Q: What does r2SCAN give for monoclinic SrMg2Zr3N6 in C2/m?
A: The aggregate compressional wave velocity V_P is 7.805 km s⁻¹, the v_t (polycrystal) is 4.612 km s⁻¹ and the θ_D from the mean sound velocity is 651.3 K.